Q: What does r2SCAN+U give for MnCr(PO$_4$)$_2$ [P2$_1$/m] (remark: without LO-TO splitting)?
A: The top zone-centre optical mode is 1211 cm-1.

Q: What does r2SCAN meta-GGA give for CuAuIn$_2$S$_4$ (copper gold indium sulfide) [Fmm2] (remark: without LO-TO splitting)?
A: The top zone-centre optical mode is 352 cm-1.